DFT results

With GGA-PBEsol, we obtain for Ge₃Si₃C₂ (space group Pmm2, no. 25) (remark: without LO-TO splitting) an ω_max(Γ) of 614 cm⁻¹.
Calculations on HgPtCl₆ (space group C2/m, no. 12) with rVV10 (remark: without LO-TO splitting) yield an ω_max(Γ) of 309 cm⁻¹.
Calculations on Y₂ScN₂ (space group Cm, no. 8) with GGA-PBEsol yield a density of states N(E) averaged over approximately EF ± 0.4 eV of 0.444 states/eV per atom, an isotropic shear modulus μ (Hill approximation) of 57.91 GPa, a VRH Young's modulus of 147.3 GPa, a highest Γ-point phonon frequency of the simulation cell of 530.6 cm⁻¹, a ΔH_mix relative to Sc₃N₂ (P3̄m1) and Y₃N₂ (P3̄m1) of 54.48 meV per atom and a ν (Hill average) of 0.272.
Calculations on BaMg₂Cu₂ (space group I4/mmm, no. 139) (under uniaxial strain of -0.75% in the [001] direction) with r²SCAN yield a lowest optical phonon frequency at Γ (imaginary shown as negative) of 93.90 cm⁻¹.